Simulation summary

We ran r²SCAN+rVV10 on the etch step *Cu + *OH + HBr(g) → *Cu-Br + H2O(g) (HBr turning OH into H2O; once the site has reacted with 1 HBr) on bare (111) surface of Cu$_2$O (A$_{cell}$ = 1.24 nm²) (remark: the saddle covers only a later part of the step; the surface is metastable, as it has a lower form) and found that its Cu-Br distance at the transition state (a bond that the reaction forms) is 2.35 Å, its O-H distance at the transition state (a bond that the reaction forms) is 2.11 Å, its scissile Br–H bond length in the transition structure is 1.45 Å, its O-Cu distance at the transition state (a bond that the reaction breaks, shortest of 3) is 1.86 Å and its O-Cu distance at the transition state (a bond that the reaction breaks, longest of 3) is 2.02 Å.